Simulation summary

We ran r2SCAN+rVV10 on PdS6F2 (space group C2/m) and found that its mean distance d_avg of the 2 nearest atoms from the Pd site is 1.954 Å. When BaCaPd (space group P2_1/m, monoclinic) is calculated with r²SCAN, the mean distance d_avg of the 2 nearest atoms from the Pd site is 2.923 Å.